Calculated properties

Calculations on the rubidium actinium uranium telluride Rb4AcU3Te8 [R-3m, rhombohedral] with r2SCAN+rVV10 yield an average QTAIM atomic volume of Rb of 30.2 Å^3, an average QTAIM atomic volume of Ac of 27.3 Å^3, an average QTAIM atomic volume of U of 25.2 Å^3 and an average QTAIM atomic volume of Te of 52.4 Å^3.